Computed values

GFN1-xTB (tight binding) run on Mo₃TiS₅Se₃ in #8, neutral vacancy on the S sublattice (site 4 of 5), calculated in a cell of 24 atoms (remark: doubtful: it relaxed to a cell whose proportions differ from the given one's by over 8%) finished: density of states within about 0.4 eV of the Fermi energy = 0.478 states/eV per atom